{"formula": "CaF", "sg": "No. 129", "xc": "vdW-DF3-opt2", "net moment [μB/atom]": 0.00}
{"formula": "CaSn", "sg": "No. 123", "xc": "DFT (PBEsol)", "net moment [μB/atom]": 0.00}
{"formula": "CsZnAlF6", "sg": "No. 74", "xc": "r2SCAN meta-GGA", "net moment [μB/atom]": 0.00}
{"formula": "V2O5", "sg": "Cc", "xc": "r2SCAN meta-GGA", "net moment [μB/atom]": 0.00}
{"formula": "CuIn2Se4", "sg": "No. 82", "xc": "r²SCAN+rVV10", "net moment [μB/atom]": 0.00}
{"formula": "Fr2Ba2AsP", "sg": "P4mm", "xc": "r²SCAN+rVV10", "net moment [μB/atom]": 0.00}
{"formula": "CoPS4", "sg": "C2/m", "xc": "r²SCAN+rVV10", "net moment [μB/atom]": 0.00}
{"formula": "CaPd2H2", "sg": "No. 71", "xc": "r2SCAN meta-GGA", "net moment [μB/atom]": 0.00}
{"formula": "MgCrMoO4", "sg": "No. 74", "xc": "r²SCAN+U", "net moment [μB/atom]": 0.00}
{"formula": "CaLaNi2N2", "sg": "No. 115", "xc": "r2SCAN meta-GGA", "remark": "the magnetic order is undecided", "net moment [μB/atom]": 0.17}
{"formula": "GaAlTe4", "sg": "Cm", "xc": "HSE06+D3", "net moment [μB/atom]": 0.00}
{"formula": "ScTiNbO6", "sg": "No. 77", "xc": "r2SCAN meta-GGA", "net moment [μB/atom]": 0.00}
{"formula": "Mg5TaO3N3", "sg": "No. 8", "xc": "r²SCAN+rVV10", "net moment [μB/atom]": 0.00}
{"formula": "Heusler Ir2MnAl", "sg": "Fm-3m", "xc": "r2SCAN meta-GGA", "net moment [μB/atom]": 0.00}
{"formula": "CaPd2B2C", "sg": "No. 139", "xc": "DFT (PBEsol)", "net moment [μB/atom]": 0.00}
{"formula": "HfBeAs2", "sg": "No. 156", "xc": "r2SCAN meta-GGA", "net moment [μB/atom]": 0.00}